According to r²SCAN+rVV10, SiH3(NSi2H6) adsorbed on Si(100)-(2×1), with one H on each dimer atom (1.18 nm² cell) has a shortest distance from the molecule's Si to the surface's H of 2.85 Å.